Simulation summary

Within r2SCAN, Pt-doped Cu Σ5 (210)[001] symmetric tilt grain boundary (fcc) (most favorable segregation site, 1 solute per 0.86 nm²) is found to have a d_min(Pt-Cu) at the Pt solute of 2.64 Å, a Bader charge on the Pt solute atom of -0.68 e and a Voronoi volume of the Pt solute of 13.8 Å^3.